GW (G0W0 from HSE06) gives chalcopyrite ZnSnAs2 (I-42d) (-1.6% uniaxial strain along [001]) a theoretical E_g (direct) of 0.738 eV. As measured, unstrained ZnSnAs2 (chalcopyrite, I-42d) has a band gap of 0.73 eV (300 K).
SCAN+rVV10 gives In₃NbO₄ (Imm2) a theoretical E_g (direct) of 2.041 eV.
HSE06 predicts that Cd₄MgSe₅ (R3m) (+2.4% equibiaxial strain in (0001)) has a theoretical E_g (direct) of 1.597 eV, an E(ε) − E(0) of 8.792 meV/atom and a ⟨σ_∥⟩ (tension positive) of 2.024 GPa.
HSE12 predicts that Cl₆RbV (F-43m) has a theoretical E_g (direct) of 2.471 eV.